{"compound": "SrAgAlF6", "space_group": "P-31c", "method": "r2SCAN shifted to the HSE06 gap", "long-wavelength refractive index": 1.48, "electronic contribution to the dielectric constant": 2.20, "refractive index at a wavelength of 589 nm": 1.49, "birefringence in the long-wavelength limit": 0.014, "Δn at 589 nm": 0.014, "Abbe number Vd": 84}
{"compound": "ErBiI6", "space_group": "C2", "method": "r2SCAN+rVV10 shifted to the HSE06 gap", "long-wavelength refractive index": 2.32, "electronic contribution to the dielectric constant": 5.40, "refractive index at a wavelength of 589 nm": 2.49, "birefringence in the long-wavelength limit": 0.054, "Δn at 589 nm": 0.074, "Abbe number Vd": 10}
{"compound": "monoclinic AgF8Fe2", "space_group": "C2/m, monoclinic", "method": "r2SCAN+U shifted to the HSE06 gap", "long-wavelength refractive index": 1.73, "electronic contribution to the dielectric constant": 2.99, "refractive index at a wavelength of 589 nm": 1.80, "birefringence in the long-wavelength limit": 0.222, "Δn at 589 nm": 0.282, "Abbe number Vd": 11}
{"compound": "Cu2HgO", "space_group": "I41/amd", "method": "r2SCAN shifted to the HSE06 gap", "long-wavelength refractive index": 3.15, "electronic contribution to the dielectric constant": 9.91, "refractive index at a wavelength of 589 nm": 3.86, "birefringence in the long-wavelength limit": 0.380, "Δn at 589 nm": 0.855, "energy at which direct absorption first reaches 1 per micrometre [eV]": 1.64}
{"compound": "rhombohedral BiFe2O6Y", "space_group": "R3, rhombohedral", "method": "r2SCAN+U shifted to the HSE06 gap", "long-wavelength refractive index": 2.34, "electronic contribution to the dielectric constant": 5.48, "refractive index at a wavelength of 589 nm": 2.46, "birefringence in the long-wavelength limit": 0.079, "Δn at 589 nm": 0.097, "Abbe number Vd": 14}
{"compound": "ZnGa2Se3S", "space_group": "P1", "method": "r2SCAN shifted to the HSE06 gap", "long-wavelength refractive index": 2.51, "electronic contribution to the dielectric constant": 6.32, "refractive index at a wavelength of 589 nm": 2.68, "birefringence in the long-wavelength limit": 0.020, "Δn at 589 nm": 0.033, "energy at which direct absorption first reaches 1 per micrometre [eV]": 2.74}
{"compound": "monoclinic C6H7Br2N", "space_group": "P21/c, monoclinic", "method": "r2SCAN+rVV10 shifted to the HSE06 gap", "long-wavelength refractive index": 1.84, "electronic contribution to the dielectric constant": 3.37, "refractive index at a wavelength of 589 nm": 1.90, "birefringence in the long-wavelength limit": 0.161, "Δn at 589 nm": 0.188, "Abbe number Vd": 16}
{"compound": "monoclinic Ca5Se6Sn", "space_group": "C2/m, monoclinic", "method": "r2SCAN+rVV10 shifted to the HSE06 gap", "long-wavelength refractive index": 2.48, "electronic contribution to the dielectric constant": 6.13, "refractive index at a wavelength of 589 nm": 2.65, "birefringence in the long-wavelength limit": 0.002, "Δn at 589 nm": 0.004, "energy at which direct absorption first reaches 1 per micrometre [eV]": 3.09}
{"compound": "triclinic C20H12Cl2N2", "space_group": "P-1, triclinic", "method": "r2SCAN+rVV10 shifted to the HSE06 gap", "long-wavelength refractive index": 1.93, "electronic contribution to the dielectric constant": 3.71, "refractive index at a wavelength of 589 nm": 2.03, "birefringence in the long-wavelength limit": 0.544, "Δn at 589 nm": 0.693, "Abbe number Vd": 10}
{"compound": "rhombohedral Al4LaNd3O12", "space_group": "R32, rhombohedral", "method": "r2SCAN shifted to the HSE06 gap", "long-wavelength refractive index": 2.00, "electronic contribution to the dielectric constant": 3.99, "refractive index at a wavelength of 589 nm": 2.03, "birefringence in the long-wavelength limit": 0.026, "Δn at 589 nm": 0.027, "Abbe number Vd": 49}
{"compound": "KSn2Se4", "space_group": "Cm", "method": "r2SCAN+rVV10 shifted to the HSE06 gap", "long-wavelength refractive index": 2.47, "electronic contribution to the dielectric constant": 6.09, "refractive index at a wavelength of 589 nm": 2.76, "birefringence in the long-wavelength limit": 0.078, "Δn at 589 nm": 0.079, "energy at which direct absorption first reaches 1 per micrometre [eV]": 2.29}
{"compound": "monoclinic C16H19BrN2O2", "space_group": "P21, monoclinic", "method": "r2SCAN+rVV10 shifted to the HSE06 gap", "long-wavelength refractive index": 1.72, "electronic contribution to the dielectric constant": 2.96, "refractive index at a wavelength of 589 nm": 1.75, "birefringence in the long-wavelength limit": 0.125, "Δn at 589 nm": 0.142, "Abbe number Vd": 32}
{"compound": "monoclinic Cl4HgKRb", "space_group": "P21/m, monoclinic", "method": "r2SCAN+rVV10 shifted to the HSE06 gap", "long-wavelength refractive index": 1.70, "electronic contribution to the dielectric constant": 2.87, "refractive index at a wavelength of 589 nm": 1.73, "birefringence in the long-wavelength limit": 0.035, "Δn at 589 nm": 0.034, "Abbe number Vd": 27}
{"compound": "monoclinic C8H2O4Br4", "space_group": "C2/m, monoclinic", "method": "r2SCAN+rVV10 shifted to the HSE06 gap", "long-wavelength refractive index": 1.81, "electronic contribution to the dielectric constant": 3.27, "refractive index at a wavelength of 589 nm": 1.86, "birefringence in the long-wavelength limit": 0.310, "Δn at 589 nm": 0.358, "Abbe number Vd": 22}
{"compound": "monoclinic Cl4LiRh", "space_group": "P2/m, monoclinic", "method": "r2SCAN+rVV10 shifted to the HSE06 gap", "long-wavelength refractive index": 2.12, "electronic contribution to the dielectric constant": 4.48, "refractive index at a wavelength of 589 nm": 2.22, "birefringence in the long-wavelength limit": 0.137, "Δn at 589 nm": 0.150, "Abbe number Vd": 12}
{"compound": "RbSe2IO8", "space_group": "C2/m", "method": "r2SCAN shifted to the HSE06 gap", "long-wavelength refractive index": 1.88, "electronic contribution to the dielectric constant": 3.55, "refractive index at a wavelength of 589 nm": 1.94, "birefringence in the long-wavelength limit": 0.298, "Δn at 589 nm": 0.339, "Abbe number Vd": 21}
{"compound": "rhombohedral CeN4Zr2", "space_group": "R-3m, rhombohedral", "method": "r2SCAN shifted to the HSE06 gap", "long-wavelength refractive index": 2.95, "electronic contribution to the dielectric constant": 8.72, "refractive index at a wavelength of 589 nm": 3.25, "birefringence in the long-wavelength limit": 0.145, "Δn at 589 nm": 0.153, "energy at which direct absorption first reaches 1 per micrometre [eV]": 2.56}
{"compound": "Ba2AlTiTe5", "space_group": "Cmc21", "method": "r2SCAN+rVV10 shifted to the HSE06 gap", "long-wavelength refractive index": 2.67, "electronic contribution to the dielectric constant": 7.14, "refractive index at a wavelength of 589 nm": 2.89, "birefringence in the long-wavelength limit": 0.116, "Δn at 589 nm": 0.178, "energy at which direct absorption first reaches 1 per micrometre [eV]": 1.72}
{"compound": "double perovskite AgAsCl6Cs2", "method": "r2SCAN+rVV10 shifted to the HSE06 gap", "long-wavelength refractive index": 2.16, "electronic contribution to the dielectric constant": 4.67, "refractive index at a wavelength of 589 nm": 2.33, "energy at which direct absorption first reaches 1 per micrometre [eV]": 3.23, "calculated onset–gap separation (E_onset − E_gap) [eV]": 1.18, "energy at which direct absorption first reaches 10 per micrometre [eV]": 3.23}
{"compound": "rhombohedral BP (boron phosphide)", "space_group": "R-3m, rhombohedral", "method": "r2SCAN shifted to the HSE06 gap", "long-wavelength refractive index": 2.95, "electronic contribution to the dielectric constant": 8.68, "refractive index at a wavelength of 589 nm": 3.10, "birefringence in the long-wavelength limit": 0.104, "Δn at 589 nm": 0.128, "energy at which direct absorption first reaches 1 per micrometre [eV]": 3.50, "observed": "BP (F-43m): refractive index = 3.1 (at 589 nm); BP (zincblende, F-43m): electronic permittivity = 8.6"}
{"compound": "monoclinic F2Li2O2V", "space_group": "Cm, monoclinic", "method": "r2SCAN+U shifted to the HSE06 gap", "long-wavelength refractive index": 1.85, "electronic contribution to the dielectric constant": 3.42, "refractive index at a wavelength of 589 nm": 1.94, "birefringence in the long-wavelength limit": 0.100, "Δn at 589 nm": 0.176, "energy at which direct absorption first reaches 1 per micrometre [eV]": 2.72}
{"compound": "orthorhombic Cl2H2HgS", "space_group": "Cmc21, orthorhombic", "method": "r2SCAN+rVV10 shifted to the HSE06 gap", "long-wavelength refractive index": 2.00, "electronic contribution to the dielectric constant": 4.01, "refractive index at a wavelength of 589 nm": 2.07, "birefringence in the long-wavelength limit": 0.144, "Δn at 589 nm": 0.156, "Abbe number Vd": 20}
{"compound": "BaHgF4", "space_group": "C2/c", "method": "r2SCAN shifted to the HSE06 gap", "long-wavelength refractive index": 1.59, "electronic contribution to the dielectric constant": 2.53, "refractive index at a wavelength of 589 nm": 1.61, "birefringence in the long-wavelength limit": 0.042, "Δn at 589 nm": 0.045, "Abbe number Vd": 52}
{"compound": "monoclinic Hf2N2O", "space_group": "P2/c, monoclinic", "method": "r2SCAN shifted to the HSE06 gap", "long-wavelength refractive index": 2.56, "electronic contribution to the dielectric constant": 6.55, "refractive index at a wavelength of 589 nm": 2.69, "birefringence in the long-wavelength limit": 0.160, "Δn at 589 nm": 0.192, "Abbe number Vd": 15}
{"compound": "monoclinic CeHo2Rb3S6", "space_group": "C2/m, monoclinic", "method": "r2SCAN+rVV10 shifted to the HSE06 gap", "long-wavelength refractive index": 2.00, "electronic contribution to the dielectric constant": 3.99, "refractive index at a wavelength of 589 nm": 2.05, "birefringence in the long-wavelength limit": 0.075, "Δn at 589 nm": 0.086, "Abbe number Vd": 27}
{"compound": "monoclinic CrFe3Li3O8", "space_group": "C2/m, monoclinic", "method": "r2SCAN+U shifted to the HSE06 gap", "long-wavelength refractive index": 2.20, "electronic contribution to the dielectric constant": 4.84, "refractive index at a wavelength of 589 nm": 2.51, "birefringence in the long-wavelength limit": 0.415, "Δn at 589 nm": 0.883, "energy at which direct absorption first reaches 1 per micrometre [eV]": 2.25}
{"compound": "monoclinic MoO8P2", "space_group": "C2/m, monoclinic", "method": "r2SCAN+rVV10 shifted to the HSE06 gap", "long-wavelength refractive index": 1.98, "electronic contribution to the dielectric constant": 3.93, "refractive index at a wavelength of 589 nm": 2.07, "birefringence in the long-wavelength limit": 0.123, "Δn at 589 nm": 0.169, "energy at which direct absorption first reaches 1 per micrometre [eV]": 3.19}
{"compound": "rhombohedral Fe2MgO6Pb", "space_group": "R3, rhombohedral", "method": "r2SCAN+U shifted to the HSE06 gap", "long-wavelength refractive index": 2.28, "electronic contribution to the dielectric constant": 5.19, "refractive index at a wavelength of 589 nm": 2.42, "birefringence in the long-wavelength limit": 0.094, "Δn at 589 nm": 0.117, "energy at which direct absorption first reaches 1 per micrometre [eV]": 2.78}
{"compound": "monoclinic AuO4Sb", "space_group": "C2/c, monoclinic", "method": "r2SCAN shifted to the HSE06 gap", "long-wavelength refractive index": 2.03, "electronic contribution to the dielectric constant": 4.11, "refractive index at a wavelength of 589 nm": 2.10, "birefringence in the long-wavelength limit": 0.168, "Δn at 589 nm": 0.186, "Abbe number Vd": 17}
{"compound": "monoclinic F4LiPbTl", "space_group": "P21/m, monoclinic", "method": "r2SCAN shifted to the HSE06 gap", "long-wavelength refractive index": 1.78, "electronic contribution to the dielectric constant": 3.16, "refractive index at a wavelength of 589 nm": 1.81, "birefringence in the long-wavelength limit": 0.037, "Δn at 589 nm": 0.046, "Abbe number Vd": 29}
{"compound": "cubic Cs2F6PbSr", "space_group": "Fm-3m, cubic", "method": "r2SCAN shifted to the HSE06 gap", "long-wavelength refractive index": 1.57, "electronic contribution to the dielectric constant": 2.46, "refractive index at a wavelength of 589 nm": 1.58, "Abbe number Vd": 49, "energy at which direct absorption first reaches 1 per micrometre [eV]": 6.42, "calculated onset–gap separation (E_onset − E_gap) [eV]": 0.28}
{"compound": "tetragonal NaCmNb4O12", "space_group": "I4/mmm, tetragonal", "method": "r2SCAN shifted to the HSE06 gap", "long-wavelength refractive index": 2.24, "electronic contribution to the dielectric constant": 5.01, "refractive index at a wavelength of 589 nm": 2.33, "birefringence in the long-wavelength limit": 0.010, "Δn at 589 nm": 0.005, "Abbe number Vd": 18}